Calculations on the ligand-exchange pathway from WH2(O)Cl2 + BH3 to WH3(O)Cl + BH2Cl in the gas phase with ωB97X-D3(BJ) yield a length of the new tungsten–hydrogen bond in the first reaction product of 1.69 angstrom, a MBO(W–H) for the new bond in the first product of 0.95 and a charge on W in the first product from Hirshfeld population analysis of 0.56 e.
Calculations on the ligand-exchange pathway from WH2Br3 + SiH4 to WH3Br2 + SiH3Br in the gas phase with ωB97X-D3(BJ) yield a length of the new tungsten–hydrogen bond in the first reaction product of 1.68 angstrom, a MBO(W–H) for the new bond in the first product of 0.96, a charge on W in the first product from Hirshfeld population analysis of 0.35 e, a Si–Br internuclear separation for the new bond in the second-listed product of 2.21 angstrom, a Mayer bond order (MBO) of the newly formed Si–Br bond in the second product of 1.13 and a Hirshfeld (stockholder) charge on the second product's Si atom of 0.31 e.